Calculated properties

According to PET-OMAD, anharmonic (SCPH), static frequency at 300 K (on a structure that the potential relaxed and DFT didn't), Ba<sub>4</sub>FIN<sub>2</sub> [R-3m] (temperature: 300) has a static frequency of the lowest optical mode at Γ at 300 K by SCPH in a learned potential of 24 cm⁻¹.
At the PET-OMat, anharmonic (SCPH), static frequency at 300 K (on a structure that the potential relaxed and DFT didn't) level, CaF<sub>6</sub>Ni [Fm-3m] (temperature: 300) shows a static frequency of the lowest optical mode at Γ at 300 K by SCPH in a learned potential of -37 cm⁻¹.
At the PET-OMat, anharmonic (SCPH), static frequency at 300 K (on a structure that the potential relaxed and DFT didn't) level, AgBa<sub>2</sub>Sb [Fm-3m] (temperature: 300) shows a static frequency of the lowest optical mode at Γ at 300 K by SCPH in a learned potential of 54 cm⁻¹.
At the PET-OMAD, anharmonic (SCPH), static frequency at 300 K (on a structure that the potential relaxed and DFT didn't) level, BaPb<sub>2</sub>Sn<sub>2</sub>Te<sub>5</sub> [C2/m] (temperature: 300) shows a static frequency of the lowest optical mode at Γ at 300 K by SCPH in a learned potential of 24 cm⁻¹.
According to PET-OMAD, anharmonic (SCPH), static frequency at 300 K, on a structure that the potential relaxed and DFT didn't, CrB-type YSi [Cmcm] (temperature: 300) has a static frequency of the lowest optical mode at Γ at 300 K by SCPH in a learned potential of 149 cm⁻¹.
According to PET-MAD, anharmonic (SCPH), static frequency at 300 K, on a structure that the potential relaxed and DFT didn't, zinc tin antimonide (ZnSnSb<sub>2</sub>) [I-42d] (temperature: 300) has a static frequency of the lowest optical mode at Γ at 300 K by SCPH in a learned potential of 54 cm⁻¹.
At the PET-OMAD, anharmonic (SCPH), static frequency at 300 K, on a structure that the potential relaxed and DFT didn't level, RbSbTe<sub>2</sub> [R-3m] (temperature: 300) shows a static frequency of the lowest optical mode at Γ at 300 K by SCPH in a learned potential of 53 cm⁻¹.
At the PET-OMAD, anharmonic (SCPH), static frequency at 300 K (on a structure that the potential relaxed and DFT didn't) level, KCdI3 [Cmcm] (temperature: 300) shows a static frequency of the lowest optical mode at Γ at 300 K by SCPH in a learned potential of 28 cm⁻¹.
At the PET-OMAD, anharmonic (SCPH), static frequency at 300 K (on a structure that the potential relaxed and DFT didn't) level, GePbSn<sub>2</sub>Te<sub>4</sub> [R3m] (temperature: 300) shows a static frequency of the lowest optical mode at Γ at 300 K by SCPH in a learned potential of 42 cm⁻¹.
According to PET-OMAD, anharmonic (SCPH), static frequency at 300 K (on a structure that the potential relaxed and DFT didn't), In<sub>2</sub>Mg [I4/mmm] (temperature: 300) has a static frequency of the lowest optical mode at Γ at 300 K by SCPH in a learned potential of 46 cm⁻¹.
According to PET-OMAD, anharmonic (SCPH), static frequency at 300 K (on a structure that the potential relaxed and DFT didn't), Cs2Pt [P63/mmc] (temperature: 300) has a static frequency of the lowest optical mode at Γ at 300 K by SCPH in a learned potential of 31 cm⁻¹.
At the PET-OMAD, anharmonic (SCPH), static frequency at 300 K (on a structure that the potential relaxed and DFT didn't) level, AgBr<sub>3</sub>Ca [R-3c] (temperature: 300) shows a static frequency of the lowest optical mode at Γ at 300 K by SCPH in a learned potential of -12 cm⁻¹.